Calculated properties

Formula & Space group & System & Functional & Remark & Result \\
\hline
rhombohedral Ga2Al3PAs4 & R3m & (11-20) surface plane, film thickness 8.0 Å & HISS & - & calculated band gap 2.06 eV \\
MgLa2Ga2 & - & (100)-oriented slab, thickness: approx. 8 Å, indexing: ordered cell & r2SCAN & - & calculated band gap 0.00 eV \\
cubic LiMoOsAl & F-43m & neutral Al-on-Li antisite defect, 32-site supercell, all Δμ = 0 relative to the elemental phases & HSE06 & doubtful: it includes the strain energy of another functional's geometry & energy of formation 0.31 eV \\
Ca6As3O2 & Fmmm & - & GAM & - & density of states N(E) averaged over approximately E_F ± 0.4 eV 0.532 states/eV per atom \\